compound & case & functional & mean nearest-neighbour distance [Å] & vertical height h between the lowest and highest atoms [Å] & first-neighbor distance from a substitutional site to the film's host atoms [Å] \\
\hline
intermetallic Pt₂Cu & (0001) thin film, thickness of about 13 Å, with substitution of the outermost Pt by Ni & PBEsol & 2.504 & 10.36 & 2.441 \\